| Formula | Space group | Case | Method | Result |
|---|---|---|---|---|
| cubic Zr6PtCd | Pm-3, no. 200 | - | DFT-r2SCAN | total magnetic moment per atom 0.00 μB/atom |
| tetragonal La4Ni2ThTe8 | I-4, no. 82 | - | r2SCAN+rVV10 | bulk modulus B 56 GPa |
| hexagonal Nb2S | P63/mmc, no. 194 | (0001) slab | r2SCAN+D4 | E_surf 1.55 J/m² |
| FeCo4Ga | C2/m | - | DFT-r2SCAN | shear modulus μ 86 GPa; E 223 GPa |